DFT results

* clean bixbyite In2O3(111), reaction In(CF3COO)2* + CF3COOH(g) → In(CF3COO)3* + H* (on O) at a top In atom (originally bonded to 5 O), surface area of 1.78 nm² per cell: rev-vdW-DF2//r²SCAN+rVV10 (remark: not checked against measurements; a state may be metastable) reaction energy of the ligand's uptake -1.53 eV
* fluorinated α-Al2O3 (0001) surface with an F coverage of 15.3 nm⁻², reaction Al* + en(g) → Al(en)* (en = ethylenediamine) at a top Al atom (originally bonded to 3 O and 3 F), surface area of 1.37 nm² per cell: HSE06-D3(BJ)//r²SCAN+rVV10 (remark: not checked against measurements) reaction energy of the ligand's uptake -0.52 eV
* GaF3 (01-12) facet at its site of sixfold coordination, reaction Ga* + F* + SiCl4(g) → GaCl* + SiFCl3(g) at a top Ga atom (originally bonded to 6 F), surface area of 2.01 nm² per cell: HSE06-D3(BJ)//r²SCAN+rVV10 (remark: not checked against measurements) reaction energy of the ligand's uptake -0.75 eV
* fivefold-coordinated site on the α-AlF3 (01-12) surface, reaction Al(C2H5)2* + F* + C2H6(g) → Al(C2H5)3* + HF(g) at a top Al atom (originally bonded to 5 F), surface area of 1.92 nm² per cell: HSE06-D3(BJ)//r²SCAN+rVV10 (remark: not checked against measurements; a state may be metastable) reaction energy of the ligand's uptake 2.31 eV